DFT results

La4LiGaO8 (lanthanum lithium gallium oxide) (No. 12)
functional: GGA-PBE
computed band gap: 2.80 eV